First-principles data

| Crystal | Symmetry | Case | Method | Result |
|---|---|---|---|---|
| CaMg5Se6 | C2/m | under biaxial strain of +1% in the (100) plane | DFT (PBEsol) | lowest optical phonon frequency at Γ (imaginary shown as negative) 88.93 cm-1; direction-averaged optical dielectric constant 6.606; long-wavelength refractive index n∞ averaged over polarisation directions 2.570 |
| CoMn3B2 | Fmm2 | constrained to the PdMn3B2 lattice | DFT (PBEsol) | lowest optical phonon frequency at Γ (imaginary shown as negative) 66.15 cm-1 |